{"compound": "amorphous InGaZnO4 of low density (4.75 g/cm³)", "system": "Zn atom (neighbours O at 1.90, 2.03 and 2.20 Å; H at 1.68 Å; nearest metal Zn at 2.68 Å; 1.68 Å from the defect) at an O vacancy holding one H (charge 0; as H on metal; the missing O was bonded to 2 In and 1 Zn; nearest metals In at 2.1 Å, Zn at 2.2 Å, In at 2.4 Å, Ga at 3.1 Å and Ga at 3.8 Å)", "method": "r²SCAN", "remark": "a learned potential made the glass; it may ionize in a larger cell; this form is never the stable one in HSE06", "s-channel spin population in the atom's projector augmented-wave sphere [electrons]": 0.006, "spin-up minus spin-down p occupancy of the atom's PAW sphere [electrons]": 0.005, "d spin density integrated over the atom's PAW sphere [electrons]": 0.004}
{"compound": "clean Au(111)", "system": "ordered monolayer of the carboxylic acid C7H5F9O2 (R-COOH → RCOO* + ½ H2, R = 1H,1H,2H,2H-perfluorohexyl)", "method": "BEEF-vdW on rev-vdW-DF2 geometries", "remark": "not checked against measurements; without the herringbone reconstruction; a small difference, which magnifies errors", "grafting energy per additional molecule between grafting densities of 2.29 and 2.75 nm⁻² (negative = favourable) [eV]": 0.2, "grafting energy per additional molecule between grafting densities of 2.75 and 3.43 nm⁻² (negative = favourable) [eV]": -0.2}
{"compound": "otherwise uncovered (001) face of silicon in its 2×1 reconstruction", "system": "band of the bend of SiH bonded to two Ge and Si (the lower in wavenumber of 2 such; one mode per cell) at the reacting site after the step SiH2* → SiH* + H* (bridging neighbouring atoms of two dimers in one row (Ge and Ge)), simulation cell of 2.4 nm²", "method": "GGA-PBEsol", "remark": "the product may have lower forms", "ν̃_harm [cm⁻¹]": 435}
{"compound": "monoclinic HfO₂", "system": "Rh_Hf defect, charge -2, spin 1/2, about C1 symmetry, nucleus: O with 2 Hf at 1.99 to 2.09 Å and 1 Rh at 2.02 Å, 2.02 Å from the atom with the most spin", "method": "DD-PBE0 on HSE06 geometries", "a_iso(¹⁷O) [MHz]": -3.62, "¹⁷O anisotropic HFCC A_aniso (A∥ = A_iso + 2A_aniso) [MHz]": -0.62, "quadrupolar coupling constant χ of oxygen-17 [MHz]": -3.29, "atomic spin population (Voronoi partitioning) [electrons]": -0.001}
{"compound": "cyclo-CH(SiI)CHCHCHCH/Ti₅Si₃(0001) (Si/Ti termination)", "method": "optB88-vdW//rev-vdW-DF2", "remark": "the same calculation in rev-vdW-DF2 missed its lab check; the program warned about an electronic state; some starts fell apart, so it may be short-lived", "ΔE_form (ref. HI(g), SiH₄(g), CH₄(g), H₂(g)) [eV]": 2.84}
{"compound": "hydrolysis of the Si–N bond in the silicon nitride cluster model Si(NHSiH₃)(NH₂)₂-NH₂ by water in aqueous solution", "system": "associative route in pure H₂O, 3 explicit waters in addition to the reactants", "method": "r2SCAN-D4/SMD//B3LYP-D4", "remark": "this method missed its lab check", "second-intermediate free energy referenced to the free reactants (adduct, 25 °C) [kJ/mol]": -14.8, "ΔG‡(TS2) with respect to the separated reactants for Si–N bond scission at 25 °C [kJ/mol]": -6.4}
{"compound": "dissociation of adsorbed CH₃Br into adsorbed CH₃ and Br on Si/Ti-terminated C54 TiSi₂(131) (a < b < c setting)", "method": "harmonic transition-state theory on RPBE//rev-vdW-DF2", "log10 k_fwd (s⁻¹) at 200 °C": 6.3, "log10 k_fwd (s⁻¹) at 300 °C": 7.5, "log10 k_fwd (s⁻¹) at 400 °C": 8.3, "300 °C reverse rate constant per site at unit coverages, log10(k/s⁻¹)": -6.1, "log10 of the reaction probability per gas-surface collision at 300 °C": -4.7}
{"compound": "non-crystalline In-Ga oxide of metal composition In:Ga = 1:2", "system": "O atom (bonded to 2 Ga at 1.79 to 1.80 Å), quenched, defect-free, sample ID 8", "method": "HSE06 on r2SCAN geometries", "remark": "such values missed their lab check; a learned potential made the glass; the sign means little, as η is near 1", "¹⁷O QCC (C_Q) [MHz]": 4.79}
{"compound": "non-crystalline Ga-Zn oxide of metal composition Ga:Zn = 5:1", "system": "O atom (bonded to 3 Ga; 2.59 Å from the defect) at an O vacancy holding one H (charge -1; as H on metal; the missing O was bonded to 2 Ga and 1 Zn; nearest metals Ga at 1.4 Å, Ga at 1.8 Å, Zn at 2.8 Å, Ga at 3.2 Å and Ga at 3.3 Å)", "method": "LAK on r2SCAN geometries", "remark": "such values missed their lab check; a learned potential made the glass; metals trap two of the electrons; the sign means little, as η is near 1", "¹⁷O QCC (C_Q) [MHz]": 4.83}
{"compound": "ZB InP", "system": "nearest-neighbor C_P–P_In pair, charge 0, spin 1/2, about Cs symmetry, nucleus: P with 4 In at 2.56 to 2.57 Å, 4.33 Å from the atom with the most spin", "method": "HSE", "remark": "the isotropic part lacks core polarization", "weakest principal phosphorus-31 hyperfine coupling [MHz]": 79.6, "³¹P hyperfine parameter A_yy (principal value of intermediate magnitude) [MHz]": 81.2, "largest-magnitude eigenvalue of A(³¹P) [MHz]": 105}
{"compound": "the reactant complex of the gas-phase protolysis Al(CH3)2Cl + (CH3)3CNH2 → Al((CH3)3CNH)(CH3)2 + HCl", "system": "singlet", "method": "ωB97X-D3(BJ)", "separation of the hydrogen and chlorine atoms between which the reaction forms a bond [Å]": 2.82, "Mayer bond order of the H–Cl bond formed in the reaction": 0.00}
{"compound": "transition-state structure of the silylation Mo(N(CH₃)₂)4 + Si₂H₆ = Mo(N(CH₃)₂)3(SiH₃) + SiH₃N(CH₃)₂ in the gas phase", "system": "reaction path with spin multiplicity 1", "method": "ωB97X-D3(BJ)", "absolute frequency of the imaginary mode [cm⁻¹]": 172, "length of the additional Mo-Si bond between the two reactants [Å]": 2.59, "Mo-Si MBO (additional reactant–reactant bond)": 0.42, "length of the additional Mo-H bond between the two reactants [Å]": 2.11, "Mo-H MBO (additional reactant–reactant bond)": 0.24, "Hirshfeld charge of the first reactant fragment [e]": 0.21}
{"compound": "the gas-phase protolysis MoO2Cl2 + CH3C(O)OH → MoO2(CH3C(O)O)Cl + HCl", "method": "PW6B95-D3(BJ)//ωB97X-D3(BJ)", "remark": "the same calculation in ωB97M-V missed its lab check on transition metals' reaction enthalpies", "reaction enthalpy ΔH_r (298 K) [kJ/mol]": 10.2}
{"compound": "amorphous Ga-Zn oxide (Ga:Zn = 1:5)", "system": "O atom (bonded to 1 Ga and 3 Zn; 2.80 Å from the defect) at an O vacancy holding one H (charge +1; as H on metal; the missing O was bonded to 1 Ga and 3 Zn; nearest metals Ga at 1.7 Å, Zn at 2.0 Å, Zn at 2.3 Å, Zn at 2.4 Å and Zn at 3.4 Å)", "method": "HSE06 on r2SCAN geometries", "remark": "such values missed their lab check; a learned potential made the glass", "¹⁷O QCC (C_Q) [MHz]": 2.01}
{"compound": "surface reaction HCOOH_ads → COOH_ads + H_ads on Ru(0001) with 2.9 × 10¹⁴ cm⁻² of preadsorbed PF₃", "system": "A = 1.02 nm²", "method": "optB88-vdW//rev-vdW-DF2", "remark": "not checked against measurements", "energy change of the surface reaction, each species adsorbed on its own [eV]": -0.52}
{"compound": "non-crystalline In-Ga oxide of metal composition In:Ga = 1:5", "system": "O atom (bonded to 3 Ga; 3.77 Å from the defect) at interstitial H (charge -1; as a hydroxyl; nearest metals In at 2.5 Å, Ga at 2.6 Å, Ga at 2.6 Å, In at 3.0 Å and Ga at 3.2 Å)", "method": "r²SCAN", "remark": "such values missed their lab check; a learned potential made the glass; metals trap two of the electrons, and in HSE06 such forms are almost never as stable as charge +1", "¹⁷O QCC (C_Q) [MHz]": 6.91, "asymmetry parameter of the nuclear quadrupole interaction": 0.56}
{"compound": "symmetric-dimer (2×1) reconstruction of bare diamond(100)", "system": "etch step XeF2(g) → F (on 1 C) + XeF (on 1 C) (XeF2 breaking its Xe-F bond), in-plane cell area of 1.01 nm²", "method": "r2SCAN+rVV10", "remark": "r2SCAN+rVV10's magnetism here may be an artefact", "ΔE_ZPE, adsorbed reactant to TS [eV]": -0.03, "zero-point correction to the barrier measured from the separated reactants [eV]": -0.01, "ΔZPE for reactant adsorption [eV]": 0.02, "zero-point energy difference, product minus isolated reactants [eV]": 0.07}
{"compound": "amorphous In-Ga-Zn oxide (In:Ga:Zn = 10:1:1)", "system": "O atom (bonded to 3 In; 3.62 Å from the defect) at interstitial H (charge -1; as a hydroxyl; nearest metals In at 2.5 Å, In at 2.7 Å, In at 2.8 Å, Ga at 2.8 Å and Ga at 2.9 Å)", "method": "LAK on r2SCAN geometries", "remark": "such values missed their lab check; a learned potential made the glass; it may ionize in a larger cell; metals trap two of the electrons, and in HSE06 such forms are almost never as stable as charge +1", "¹⁷O QCC (C_Q) [MHz]": 5.38}
{"compound": "reaction ZrCpCl3(g) + Si2Cl6(g) + 7 H2(g) → ZrSi2(s) + 5/2 C2H4(g) + 9 HCl(g)", "method": "rev-vdW-DF2", "remark": "this method missed its lab check, putting depositions too far uphill", "reaction energy from total electronic energies [eV]": 7.80, "Gibbs reaction energy at 200 °C, all gases at 1 bar each [eV]": 5.96, "Gibbs reaction energy at 300 °C, all gases at 1 bar each [eV]": 5.52, "Gibbs reaction energy at 400 °C, all gases at 1 bar each [eV]": 5.09}
{"compound": "ZrSiO4", "space_group": "I41/amd", "system": "F on O's site next to N on O's site, charge +1, spin 1/2, about Cs symmetry, nucleus: Zr with 6 O at 2.05 to 2.25 Å, 1 N at 2.30 Å and 1 F at 2.34 Å, 2.3 Å from the atom with the most spin", "method": "HSE", "C_Q(⁹¹Zr) [MHz]": -44.7, "nuclear quadrupole coupling asymmetry η": 0.04, "atomic spin population (Voronoi partitioning) [electrons]": -0.013, "net s-electron spin within the atom's projector augmented-wave sphere [electrons]": -0.003, "site-projected net spin of p character (PAW sphere) [electrons]": -0.001, "d-projected spin magnetization within the atom's PAW sphere [electrons]": -0.011}
{"compound": "reaction NiCp(NO)* → Ni(NO)* + (Cp)* on Ni/Si-terminated NiSi(010) (axes b < a < c)", "method": "harmonic transition-state theory on optB88-vdW//rev-vdW-DF2", "remark": "the same calculation in rev-vdW-DF2 missed its lab check on barriers; no saddle, and the path may rise further", "log10 k_fwd (s⁻¹) at 200 °C": 4.8, "log10 k_fwd (s⁻¹) at 300 °C": 6.2, "log10 k_fwd (s⁻¹) at 400 °C": 7.3, "300 °C reverse rate constant per site at unit coverages, log10(k/s⁻¹)": 4.8, "log10 of the reaction probability per gas-surface collision at 300 °C": 0.0}
{"compound": "the aqueous oxidation of the Ge-Si bond of Ge(SiH3)3-SiH3 (a cluster model of SiGe) by H2O2 with F⁻", "system": "3 further explicit waters, etchant at 1 mol/L, its parts already together, multistep oxidation", "method": "ωB97M-V/SMD//B3LYP-D4", "remark": "this method missed its lab check; ωB97M-V's barriers for Ge and SiGe are far above those from measured etch rates", "free energy of activation ΔG_act (25 °C, max. rise from reactants or any prior minimum) [kJ/mol]": 83.7, "decadic logarithm of the Eyring–Polanyi rate per bond in s⁻¹ at 25 °C with the pre-formed etchant complex at 1 mol dm⁻³": -1.9}
{"compound": "free-standing (101) slab of polar orthorhombic (Pca21) Hf₀.₅Zr₀.₅O₂ with 8 cation layers", "system": "2 × (F⁻ adsorbate on the positive side, substitutional F at an O site on the negative side) per 37 Å² cell, Hf and Zr occupying alternate planes, polar along c", "method": "r2SCAN+rVV10", "remark": "not checked against measurements; the bare film is only metastable; it may have no barrier to the lower form; only metastable", "ionisation energy minus that of the adsorbate-free film (taken from the bulk valence band edge, mean of both sides) [eV]": 0.06}
{"compound": "m-ZrO₂", "system": "nearest-neighbor La_Zr–V_O pair, charge -2, spin 1/2, on the O site with 3 Zr at a mean 2.09 Å, about C1 symmetry, nucleus: Zr with 6 O at 2.05 to 2.35 Å, 3.31 Å from the atom with the most spin", "method": "r2SCAN on HSE06 geometries", "remark": "hardly checked against measurements for such a metal; much of the isotropic part may be the PAW potential's error; the isotropic part is numerically unsure by about 3 MHz; the orbital term is left out, and may be large; the isotropic part lacks core polarization; in a test radical the isotropic part was over 25% off the all-electron value", "a_iso(⁹¹Zr) [MHz]": 8.72}
{"compound": "amorphous In-Zn oxide (In:Zn = 1:1)", "system": "O atom (neighbours In at 2.03 Å (which has 5 O), In at 2.12 Å (5 O), In at 2.20 Å (6 O); 2.98 Å from the defect) at interstitial H (charge -1; as H on metal; nearest metals In at 1.8 Å, Zn at 2.6 Å, In at 3.1 Å, Zn at 3.1 Å and Zn at 3.1 Å)", "method": "r²SCAN", "remark": "not checked against measurements; a learned potential made the glass; usually not the lowest form at this charge; without the cell's charged background, about 0.2 eV higher per unit of positive charge; with the core hole its sign may differ", "initial-state O 1s core-level binding energy shift relative to the O average in the defect-free film [eV]": -0.64, "defect-induced initial-state shift in the O 1s binding energy of the same atom [eV]": -0.62}
{"compound": "non-crystalline Ga-Zn oxide of metal composition Ga:Zn = 2:1", "system": "O atom (bonded to 2 Ga and 1 Zn; 3.00 Å from the defect) at an O vacancy (charge 0; the missing O was bonded to 3 Ga; nearest metals Ga at 1.4 Å, Ga at 2.2 Å, Ga at 2.8 Å, Zn at 3.3 Å and Ga at 3.3 Å)", "method": "HSE06 on r2SCAN geometries", "remark": "such values missed their lab check; a learned potential made the glass", "¹⁷O QCC (C_Q) [MHz]": 3.86}
{"compound": "hydroxylated anatase TiO2(001), with 4.7 terminal OH per nm²", "system": "C atom (in C6H15O3Ti; bonded to 3 H and C; one of 3 alike) of the adsorbed product of the step O-H* + Ti(OEt)4 → O-Ti(OEt)3* + EtOH, coverage 0.78 per nm²", "method": "HSE06 ΔSCF on r2SCAN+rVV10 geometries", "remark": "its lab check passed, but had no case like this; the real surface's full reconstruction is left out; the product may have lower forms", "C 1s core-level binding energy (CLBE, from the surface's pre-adsorption vacuum level, aligned to one measured peak) [eV]": 290.28}
{"compound": "the transition state of the gas-phase protolysis WBr3F2 + HF → WBr2F3 + HBr", "system": "doublet path", "method": "ωB97X-D3(BJ)", "interatomic distance R(W-Br) of the cleaving bond [Å]": 2.70, "Mayer bond order for the W-Br bond being cleaved": 0.49, "interatomic distance R(H-F) of the cleaving bond [Å]": 1.35, "Mayer bond order for the H-F bond being cleaved": 0.25, "length of the forming W–F bond [Å]": 2.04, "Mayer bond index for the forming W-F bond": 0.58}
{"compound": "3C-SiC", "system": "Mg_C defect, charge state 0, off-center Mg resembling a vacancy-interstitial pair, defect density 1e20 cm⁻³", "method": "PBEsol (partly with r2SCAN force constants) + T-matrix and Boltzmann transport", "remark": "the same calculation in r2SCAN missed its lab check; may not be converged in the phonon mesh; from a small supercell, whose images affect the defect strongly", "lattice thermal conductivity at 300 K with defect scattering from the mass difference only [W m-1 K-1]": 431, "lattice thermal conductivity at 300 K with defect scattering from force-constant changes only [W m-1 K-1]": 150}
{"compound": "non-crystalline In-Zn oxide of metal composition In:Zn = 5:1", "system": "O atom (bonded to 3 In and 1 Zn; 3.42 Å from the defect) at an O vacancy (charge +2; the missing O was bonded to 1 In and 2 Zn; nearest metals Zn at 2.0 Å, Zn at 2.1 Å, In at 2.3 Å, Zn at 3.2 Å and In at 3.6 Å)", "method": "r²SCAN", "remark": "not checked against measurements; a learned potential made the glass; without the cell's charged background, about 0.2 eV higher per unit of positive charge; with the core hole its sign may differ", "initial-state O 1s core-level binding energy shift relative to the O average in the defect-free film [eV]": 0.17, "defect-induced initial-state shift in the O 1s binding energy of the same atom [eV]": 0.15}
{"compound": "gas-phase protolysis Ir(MeCp)(cod) + N2H4 → Ir(NH2NH)(cod) + MeCpH", "system": "MeCpH: 1-methylcyclopentadiene, cod: 1,5-cyclooctadiene", "method": "r2SCAN-D4//ωB97X-D3(BJ)", "remark": "the same calculation in ωB97M-V missed its lab check on activation energies; the saddle lies below the separated products", "enthalpy of activation at 298 K (singlet pathway, from separated reactants) [kJ/mol]": 83.3}
{"compound": "HfSSe stacked AbC AcB on a ZrS₂ layer, its S side down and Se side up (S-Hf-Se)", "system": "stacking written from the bottom layer up, anion sites capitalized, lattice mismatch fully accommodated by strain", "method": "r2SCAN+rVV10", "remark": "not checked against measurements", "E_VBM(Γ) − E_vac (top side) [eV]": -6.145, "share of the VBM partial charge density in layer 1 from the bottom [%]": 0.00, "share of the VBM partial charge density in layer 2 from the bottom [%]": 100, "conduction band minimum at M relative to the top vacuum level [eV]": -5.289, "layer 1 contribution to the CBM (layers counted from the bottom) [%]": 99, "layer 2 contribution to the CBM (layers counted from the bottom) [%]": 1}